Simulation summary

NbW6 in C2/m, #12, (110) surface, 4.4 Å thick film / DFT (PBEsol) (remark: doubtful: it includes the strain energy of another functional's geometry) / surface energy 3.8 J/m2
Fe8CN in Fm-3m, #225, neutral antisite carbon on the nitrogen sublattice, cell size N_atoms = 40 / DFT (PBE) / density of states within about 0.4 eV of the Fermi level 1.074 states/eV per atom / spin polarisation near the Fermi level -37.23 % / net spin moment of the cell 70.03 μB / largest spin moment on one atom 3.043 μB
TiTaGe2Si2 in C2, #5 / r2SCAN meta-GGA / energy of formation -0.4 eV/atom
zinc-blende SiGe in F-43m, #216, (110) surface, d_slab = 5.9 Å, hydrogen termination / DFT (PBEsol) / electron affinity 3.2 eV
ZrTiO4 in C2/m, N substituting for O (site 1 of 4), 1 in 24 / DFT (PBEsol) / lattice constant a 10.85 Å / lattice constant b 3.881 Å / lattice constant c 7.815 Å / mean distance from the doped site to its 3 nearest neighbours 2.032 Å / change in volume per atom 0.307 %
InGa2As2Sb in P3m1, #156 / DFT (PBE) / bulk modulus 48 GPa
alpha-Cr, (111) surface, 6.5 Å thick film / AM05 / work function 3.9 eV; vs observed: Cr (Im-3m): work function 4.6 eV (clean surface)
Bi2Sb2Se3Te3, neutral Se-on-Sb antisite (3-fold site) in a sheet, 20-atom cell, from the pure elements / WC (remark: doubtful: it includes the strain energy of another functional's geometry) / defect formation energy 1.2 eV